Calculated properties

[DFT-LDA] orthorhombic FeMnCo2Sc2Ge4 (space group C222) (remark: not the ground state): magnetic moment per atom = 0.16 μ_B/atom
[DFT (PBEsol)] tetragonal CoIr5 (space group P4/mmm): magnetic moment per atom = 0.00 μ_B/atom